| Formula | Space group | System | Method | Remark | γ_surf [J/m²] | measured |
|---|---|---|---|---|---|---|
| Ca₃Ga₂N₄(110) surface | C2/c | - | r2SCAN | - | 1.2 | - |
| ScTe₅(041) surface | Cmcm | - | r²SCAN+D4 | - | 0.2 | - |
| K₃BrCl₂(10-11) surface | P-3m1 | - | r²SCAN+rVV10 | - | 0.3 | - |
| Mo | Im-3m | (411) surface | r2SCAN | - | 3.3 | Mo (bcc, Im-3m): mean surface energy = 2.2 J/m² |
| YRu₃B₂(11-21) surface | P6/mmm | - | r2SCAN | - | 2.3 | - |
| Mg₂NiTa₂O₈(20-1) surface | C2/m | - | r2SCAN | - | 0.8 | - |
| olivine-type Ca₂GeS₄(100) surface | - | - | r2SCAN | - | 0.6 | - |
| Fe₂TiIn(210) surface | Fm-3m | - | r2SCAN | perhaps lowered by a distortion | 1.6 | - |
| ScHf₂Ga₃(001) surface | Imm2 | - | r2SCAN | - | 1.3 | - |
| In₃AsS₃(10-11) surface | R3m | - | r²SCAN+rVV10 | - | 0.3 | - |
| MgGaAl(116) surface | I4₁/amd | - | r2SCAN | - | 0.6 | - |
| TaMn(110) surface | Pm-3m | without spin polarization | r2SCAN | - | 3.3 | - |
| TiW₄(20-1) surface | C2/m | - | r2SCAN | - | 3.4 | - |
| double perovskite Sr₂NdBiO₆(11-3) surface | - | - | r2SCAN | - | 1.0 | - |
| NaSr₂AlP₃(20-1) surface | C2/m | - | r²SCAN+rVV10 | - | 0.8 | - |
| MgZnTeSe(01-13) surface | P3m1 | - | r2SCAN | perhaps lowered by a distortion | 0.5 | - |
| BaPd₂Sn(110) surface | Pnma | - | r2SCAN | - | 0.8 | - |
| DyTiSbO₆(001) surface | Pna2₁ | - | r2SCAN | - | 1.4 | - |
| GeAs₂S₆(2-1-13) surface | R3 | - | r²SCAN+rVV10 | may be polar | 0.2 | - |
| Zr₁₀Ga₃Bi₃(10-12) surface | P-62m | - | r2SCAN | - | 1.5 | - |
| Tl3AlCl6 | Cmc21 | (001) surface | r²SCAN+rVV10 | - | 0.2 | - |
| Y₄ZrRh₅(105) surface | P4/mmm | - | r2SCAN | - | 1.4 | - |
| Ruddlesden-Popper Ca₃Ti₂O₇(010) surface | - | - | r2SCAN | perhaps lowered by a distortion | 1.0 | - |
| Sc₂Ti₂O₇(010) surface | C2/c | - | r²SCAN+U+rVV10 | - | 1.2 | - |